{"formula": "MoSeS", "sg": "P-6m2, #187", "case": "(0001) biaxial strain, ε_∥ = +1.5%, ε_⊥ = 0", "xc": "GFN1-xTB (tight binding)", "remark": "doubtful: it relaxed to a cell whose proportions differ from the given one's by over 8%", "calculated lowest direct band-gap energy E_dir [eV]": 0.808}
{"formula": "rock salt BaS", "sg": "Fm-3m, #225", "expt.": "smallest direct gap 3.94 eV (NaCl type, single crystal, 2 K, direct gap at X point)", "xc": "GW (G0W0 from PBE)", "calculated lowest direct band-gap energy E_dir [eV]": 3.530}